## GaHf4N2 (space group Cmcm), dilute solid solution of arsenic
r2SCAN meta-GGA results
heat of solution of As on N's site: 0.01 eV
heat of solution of As on N's site at saturation: 1.94 eV
change of volume by one atom of As on N's site: 18.2 Å³